DFT results

Within CCSD(T)//ωB97X-D3(BJ), the homogeneous gas-phase protolytic reaction between Si(CH3)4 and HCl producing SiCl(CH3)3 and CH4 is found to have an enthalpy change of the reaction at 298 K of -111.7 kJ mol⁻¹.
The H_{i}–Si_{Hf} pair in baddeleyite-type HfO2 (charge +1, C1 symmetry, atom: the defect's Si, with 4 O as neighbours) was studied in DFT (r2SCAN), where its Einstein wavenumber ν̃_E in the stiffest direction with the remaining atoms held fixed equals 666 cm-1, its middle principal Einstein frequency of the atom with the rest of the lattice held fixed equals 649 cm-1 and its ν̃_E (softest axis, all other atoms fixed) equals 550 cm-1.
Within RPBE on r²SCAN+rVV10 geometries, a short-circuited Pt(001)/PbTiO3(001)/Pt(001) capacitor with a tetragonal P4mm film (17-cation-layer film, PbO termination, biaxial epitaxial strain of -3%, fcc-Pt strained to the film lattice, abrupt monodomain model) (remark: the same calculation in r2SCAN+rVV10 missed its lab check; includes any change in the interface's bonding) is found to have an n-type SBH difference between polarization states (away from minus toward the electrode) of 0.76 eV.
Within DD-RSH-CAM, Ir_{Al} in ordered In0.125Al0.875N (Cm, no. 8) (ordered alloy, Wyckoff position 4b, coordinated by 4 N at an average distance of 1.90 Å) is found to have a shortest Ir–N bond length, q = -1 of 2.14 Å, an Ir off-site displacement, q = -1 of 0.10 Å, a shortest Ir–N bond length, q = -2 of 1.97 Å, an Ir off-site displacement, q = -2 of 0.62 Å, a shortest Ir–N bond length, q = -3 of 2.00 Å and an Ir off-site displacement, q = -3 of 0.63 Å.
near-interface H interstitial in the m-HfO2(001)/a-SiO2 stack (on the a-SiO2 side, 1.6 Å from interface 1, bonds: 1 O at charge +1, 1 Si at charge -1) was studied in TASK (remark: one site in one model; shallow levels aren't counted; includes a wider rearrangement of the stack), where its lowest-energy charge state with the Fermi level at the valence-band maximum of monoclinic HfO2 equals 1 e and its defect charge state favoured when the Fermi level sits at the conduction-band minimum of m-HfO2 equals -1 e.
Within B2GP-PLYP-D3(BJ)//ωB97X-D3(BJ), the gas-phase DEA reaction InH2(OH2) + e⁻ → InH(OH2) + H⁻ (remark: not checked against measurements) is found to have a thermochemical threshold Eth(0 K) of 0.87 eV.
the gas-phase DEA reaction HCHO + e⁻ → CH2 + O⁻ was studied in ωB97M-V//ωB97X-D3(BJ) (remark: not checked against measurements), where its thermochemical threshold Eth(0 K) equals 6.23 eV.
Within RPBE//rev-vdW-DF2, the reaction Ir(MeCp)(cod)* → Ir(cyclo[C(CH2)CHCHCHCH])(cod)* + H* on Ir(211) (cod: 1,5-cyclooctadiene) is found to have an activation energy (Ea) relative to the adsorbed reactant state of 0.62 eV and an apparent activation energy relative to the gas-phase reactant of -0.51 eV.
Within HSE06-D3(BJ)//r²SCAN+rVV10, the reaction C6H4N3* + H* → benzotriazole at a full inhibitor layer of benzotriazole (bound by benzotriazole + NH2* → C6H4N3* + NH3; 3.4 per nm²) on amorphous Si3N4, surface groups: 4.3 NH2/nm² + 4.3 NH/nm² (1.16 nm² supercell) (remark: r2SCAN+rVV10 missed its lab check on layers' densities and losses; its edge-sharing tetrahedra may be unusually reactive; one patch of a glass that a learned potential made; the products lie above the transition state; the saddle may be that of another motion; the slab has a lower form) is found to have an activation energy barrier of 3.22 eV and a largest local barrier along the path, from an on-path minimum of 3.44 eV.
Within r²SCAN with semicore states, an O atom (bonded to 3 In at 2.05 to 2.11 Å) in amorphous In-Ga-Zn oxide (In:Ga:Zn = 4:1:1) (defect-free, quenched sample 1) (remark: such values missed their lab check; a learned potential made the glass) is found to have a ¹⁷O quadrupole coupling C_Q (eQV_zz/h) of 4.99 MHz.
Within ωB97X-D3(BJ), the transition state for Si(OCH3)3(CH2CH2CH3) + SiH(OSiH3)3 → SiH(OCH3)2(CH2CH2CH3) + Si(OCH3)(OSiH3)3 in the gas phase (singlet path; second reactant: a molecular model of a hydride; surface modeled: silica) is found to have an imaginary frequency magnitude of 106 cm-1 and a sum of Hirshfeld atomic charges Σq over the fragment from reactant 1 of 0.08 e.
gaseous CoCp2 (name: bis(cyclopentadienyl)cobalt) was studied in PBE0-D3(BJ)//ωB97X-D3(BJ) (remark: not checked against measurements; a ground state's spin is unsure), where its VEA equals 0.32 eV and its adiabatic electron affinity equals 0.76 eV.
wurtzite Al0.75Sc0.25N with 8.33% of the anions replaced by P (unstressed, one Al36Sc12P4N44 SQS, uniform polarity inversion across the flat-layer hexagonal state) was studied in HSE06 on r²SCAN+rVV10 geometries (remark: not checked against measurements), where its energy barrier for polarization reversal equals 216.3 meV per formula unit.
Within LAK on r²SCAN geometries, an H atom (neighbours Ga at 1.61 Å (which has 3 O), Zn at 1.83 Å (3 O); nearest O at 2.61 and 2.66 Å) at an O vacancy holding one H (charge +1; as H on metal; the missing O was bonded to 2 Ga and 2 Zn; nearest metals Zn at 1.7 Å, Ga at 1.7 Å, Ga at 2.3 Å, Zn at 2.6 Å and Zn at 3.6 Å) in non-crystalline InGaZnO4 (remark: such values missed their lab check, which had only other elements; a learned potential made the glass) is found to have a C_Q(²H) of 0.079 MHz and an electric field gradient asymmetry parameter of 0.24.
Within r²SCAN+SOC + Boltzmann transport with a constant mean free path, D019 WIr3 (P63/mmc, no. 194) (r2SCAN-relaxed structure) (remark: the same calculation in r2SCAN missed its lab check) is found to have an apparent carrier conc. n_Hall at 295 K (from magnitude of avg. RH) of 18.0 ×10²² cm⁻³ and a Hall mobility per nanometre of carrier mean free path (T = 295 K) of 0.303 cm2/V·s.
Within r²SCAN+rVV10//rev-vdW-DF2, HCHO* on Cu(111) (remark: the same calculation in rev-vdW-DF2 missed its lab check on binding energies) is found to have a harmonic free energy of adsorption at 10 Pa and 200 °C of 0.62 eV, a harmonic free energy of adsorption at 10 Pa and 300 °C of 0.86 eV and a harmonic free energy of adsorption at 10 Pa and 400 °C of 1.10 eV.
Within rev-vdW-DF2, F_Co in FM Co(0001) (site depth 1.9 Å) (remark: this method missed its lab check on pure metals) is found to have an energy to replace cobalt with fluorine, using ferromagnetic solid cobalt and gas-phase HF minus ½ H2 as reservoirs of 3.28 eV and an energy change on moving the impurity to this site from an equivalent site 4.0 Å below the surface of 0.04 eV.
MoO2Cl2 adsorbed on a full inhibitor layer of benzenethiol (bound by PhSH → C6H5* + S* + ½ H2; 2.0 per nm²) on bare Mo(110) slab (1.54 nm² supercell) was studied in transition-state theory on r²SCAN+rVV10 (remark: not checked against measurements; with estimated vibrations), where its activation energy of non-dissociative desorption at 400 °C (Arrhenius) equals 2.07 eV, its log10(A_des / s⁻¹) for molecular desorption at 400 °C equals 18.2, its log10[k_des,mol (s⁻¹)] at 250 °C equals -1.8, its log10[k_des,mol (s⁻¹)] at 400 °C equals 2.7 and its log10[k_des,mol (s⁻¹)] at 550 °C equals 5.5.
a free pair of neutral phosphorus and mercury atoms (zero of energy at infinitely separated atoms, lowest electronic state obtained) was studied in scalar-relativistic PBE0 (remark: not checked against measurements), where its interaction energy at a separation of 0.25 Å equals 11082.3 eV, its interaction energy at a separation of 0.3 Å equals 7102.3 eV, its interaction energy at a separation of 0.35 Å equals 4785.1 eV, its interaction energy at a separation of 0.4 Å equals 3332.9 eV, its interaction energy at a separation of 0.45 Å equals 2369.3 eV and its interaction energy at a separation of 0.5 Å equals 1719.1 eV.
Within HSE06 on r²SCAN geometries, an O atom (bonded to 2 In and 2 Zn; 3.45 Å from the defect) at an O vacancy (charge 0; the missing O was bonded to 1 In, 1 Ga and 2 Zn; nearest metals Ga at 1.7 Å, Zn at 1.8 Å, Zn at 1.9 Å, In at 2.6 Å and Ga at 3.3 Å) in amorphous In-Ga-Zn-O (In:Ga:Zn = 3:1:2) (remark: such values missed their lab check; a learned potential made the glass) is found to have a ¹⁷O quadrupole coupling C_Q (eQV_zz/h) of 1.58 MHz.
one Co atom on free-standing pristine monolayer 1T-HfSe2 (where it lands) was studied in r²SCAN+rVV10, where its atoms-in-molecules (AIM) charge on Co equals 0.40 e, its minimum Co–Se separation equals 2.32 Å and its minimum Co–Hf separation equals 2.88 Å.
Within r²SCAN+rVV10//rev-vdW-DF2, CH3CNHCH2(a) → CH3CNHCH(a) + H(a) on the Ru(0001) facet (remark: not checked against measurements) is found to have a reaction energy with each species adsorbed separately of -0.17 eV.
Within r²SCAN on r²SCAN+rVV10 geometries, the reaction Si-N + H2O → Si-OH + H-N of one molecule with one Si-N bond in amorphous Si4O5N2 (at one 1.73 Å bond picked as typical, with the attacked Si bonded to 2 O and 2 N, and the leaving N to 3 Si at angles of 107° and 129° to the bond) (remark: the same calculation in r2SCAN+rVV10 missed its lab check on reaction energies; a learned potential made the glass; the attacked bond doesn't fully break) is found to have an energy of reaction from the separated gas molecule and glass, negative when energetically favored of 0.98 eV.
An In atom (neighbours O at 2.09, 2.10, 2.12, 2.18 and 2.36 Å; nearest metal Ga at 2.89 Å; 5.04 Å from the defect) at an O vacancy (charge +1; the missing O was bonded to 2 In and 1 Ga; nearest metals Ga at 1.9 Å, In at 2.0 Å, In at 2.7 Å, In at 3.3 Å and In at 3.5 Å) in amorphous In-Ga-O with In:Ga = 2:1 was studied in HSE06 on r²SCAN geometries (remark: a learned potential made the glass; it may ionize in a larger cell; this form is never the stable one in HSE06), where its s-channel spin population in the atom's projector augmented-wave sphere equals 0.006 electrons, its p spin population ρp inside the atom's PAW sphere equals 0.003 electrons and its atomic d spin population ρd within the PAW radius equals 0.001 electrons.
gaseous Pd(OAc)2 (name: bis(acetato)palladium) was studied in B2GP-PLYP-D3(BJ)//ωB97X-D3(BJ) (remark: not checked against measurements), where its first vertical ionization energy equals 9.46 eV, its first adiabatic ionization energy equals 9.36 eV, its VEA equals 0.94 eV, its adiabatic electron affinity equals 2.11 eV and its vertical detachment energy (VDE) of the anion equals 3.57 eV.
An interstitial vanadium atom in Si-I (charge state +2, 3 unpaired electrons, free-carrier scattering neglected, defect concentration 1 × 10²⁰ cm⁻³) was studied in PBEsol (partly with r²SCAN force constants) + T-matrix and Boltzmann transport (remark: the same calculation in r2SCAN missed its lab check on dopants that give free carriers; leaves out scattering by the defect's spin or reorientation), where its reduction in lattice thermal conductivity at 300 K equals 36 % and its increase in inverse thermal conductivity at 300 K equals 4.2 m K/kW.
Within DFT (PBEsol), HfO2 + 3.12 at.% Sc + 3.12 at.% Nb (cation basis), orthorhombic Pbca, antipolar (σ = 0, single SQS configuration, Hf30ScNbO64) (remark: not checked against measurements) is found to have a relative energy (polar Pca2_1 phase = 0) of -16.3 meV per formula unit.
the gas-phase ion-pair formation e⁻ + Ir(MeCp)(cod) → Ir(cod)⁺ + MeCp⁻ + e⁻ (cod: 1,5-cyclooctadiene) was studied in B2GP-PLYP-D3(BJ)//ωB97X-D3(BJ) (remark: not checked against measurements), where its thermochemical threshold Eth(0 K) equals 9.36 eV.
Within DFT (r2SCAN), silicon dangling bond with two Si neighbors and one O neighbor, near the interface between Si(001) and Al2O3 (0.6 Å into the Si from interface 1, the upper (001) face of Si against Al2O3, total charge 0, reaction: Si• + HCl → Si-Cl + H) (remark: one path at one site in one model; the released atom ends up bonded, not free; the products have a lower arrangement; only H's modes are counted; not checked against measurements) is found to have a forward-barrier shift from zero-point motion with hydrogen of -0.125 eV, a ΔE_ZPE‡ (forward, D) of -0.088 eV, a ZPE correction to the reverse activation energy (H) of -0.091 eV, a zero-point shift of the backward barrier, ²H of -0.065 eV, a zero-point vibrational energy (ZPVE) correction to the energy of reaction, with H of -0.034 eV and a ΔE_ZPE (reaction, D) of -0.024 eV.
the reactant complex of the gas-phase reaction Hf(CH3O)3Cp + Si(OH)2(OSiH3)2 → Hf(OSi(OH)(OSiH3)2)(CH3O)3 + CpH (singlet; second reactant: a molecular model of a geminal silanol; surface modeled: silica) was studied in ωB97X-D3(BJ), where its Hf–C distance (bond broken in the reaction) equals 2.51 Å, its MBO of the Hf–C bond that breaks in the reaction equals 1.68, its H–O distance (bond broken in the reaction) equals 0.98 Å, its MBO of the H–O bond that breaks in the reaction equals 0.85, its d(Hf–O) for the bond formed by the reaction equals 2.38 Å and its Mayer bond order for the hafnium–oxygen bond established in the course of the reaction equals 0.35.
Within DFT (r2SCAN), an O atom (bonded to 2 Ga and 1 Zn at 1.83 to 1.98 Å) (the higher in coupling of 2 such) in amorphous Ga-Zn-O with Ga:Zn = 2:1 (defect-free quenched configuration #2) (remark: such values missed their lab check; a learned potential made the glass) is found to have a ¹⁷O quadrupole coupling C_Q (eQV_zz/h) of 5.43 MHz and an electric field gradient asymmetry parameter of 0.68.
An O atom (of a hydroxyl; neighbours In at 2.24 Å (which has 6 O), In at 2.28 Å (5 O), In at 2.29 Å (6 O); H at 0.976 Å; 0.98 Å from the defect) at interstitial H (charge -1; as a hydroxyl; nearest metals In at 2.6 Å, In at 2.7 Å, Ga at 2.8 Å, In at 2.8 Å and In at 3.0 Å) in amorphous In-Ga oxide (In:Ga = 1:1) was studied in LAK on r²SCAN geometries (remark: such values missed their lab check; a learned potential made the glass; the structure isn't a minimum in HSE06; metals trap two of the electrons, and in HSE06 such forms are almost never as stable as charge +1; includes a lasting rearrangement of the glass), where its ¹⁷O quadrupole coupling C_Q (eQV_zz/h) equals -5.97 MHz and its electric field gradient asymmetry parameter equals 0.15.